First-principles data

hcp hafnium (10-10), 10.9 Å thick layer / r2SCAN / mean distance to the nearest neighbour: 3.101 Å / distance between the film's outermost nuclei: 9.016 Å / shortest distance between two atoms: 3.092 Å
ordered NbAs0.5P0.5 (010) in Cm, 8.5 Å thick layer / PBE / mean distance to the nearest neighbour: 2.496 Å / distance between the film's outermost nuclei: 7.038 Å / shortest distance between two atoms: 2.407 Å